First-principles data

| crystal | space group | system | theory | remark | result | lab value |
|---|---|---|---|---|---|---|
| HfW2O8 (hafnium tungstate) | P213, no. 198 | - | r2SCANh | - | magnetic moment 0.00 μB per atom | - |
| Fr5I3BrCl | P4mm | - | the RPA on the volume (on PBEsol's orbitals) | - | volume by the RPA 44.59 Å³ per atom | - |
| CsInF3 | Fm-3m, no. 225 | - | DD-r2SCANH with spin-orbit coupling | - | computed band gap 5.70 eV | - |
| NaMn3O6 | P1 | - | r2SCAN | - | formation energy -2.03 eV per atom | - |
| Ag3MnO4 | P-43n, no. 218 | - | r2SCAN+U | - | density 6.58 g/cm³ | - |
| CoAlVO4 | Imma | - | r2SCAN | - | volume 10.0 Å³ per atom | - |
| LuFe2Si2 | I4/mmm, no. 139 | no spin | r2SCAN | - | computed band gap 0.00 eV | - |
| alpha-manganese monotelluride | - | - | HSE06 | - | formation energy -0.71 eV per atom | formation enthalpy = -26.2 kcal/mol (298 K, vaporisation measurements) |
| KNdO2 | R-3m, no. 166 | - | HSE06 | 4f levels left out | computed band gap 5.17 eV | - |
| HfMn6Ge6 | Immm | - | r2SCAN | - | density 8.53 g/cm³; energy above competing phases 26 meV/atom; cohesive energy 4.01 eV/atom; states at Fermi level 0.36 per eV per atom | - |
| GdNi5H3 | P31m, no. 157 | - | r2SCAN | - | largest atomic moment 6.91 μB; magnetisation 0.00 T; size of the spin polarisation at Fermi level 0.0 %; lead of parallel spins over the best other order -28 meV per magnetic atom | - |
| NaGd(CN2)2 | R-3m, no. 166 | - | r2SCAN | - | formation energy -0.74 eV per atom | - |
| Be3(SO4)2Cl2 | I-4 | - | HSE06 | - | volume 13.9 Å³ per atom | - |
| NaMn2CrO6 | Cm, no. 8 | - | r2SCAN+rVV10 | - | bulk modulus 73 GPa | - |
| FeGa3S6 | P1, no. 1 | - | r2SCAN | - | formation energy -0.70 eV per atom | - |
| H3BO3 | P6/m | - | PBE | - | formation energy -1.55 eV per atom | H3BO3 (P-1): formation enthalpy = -1087.9 kJ/mol, or -1.6108 eV/atom (298 K) |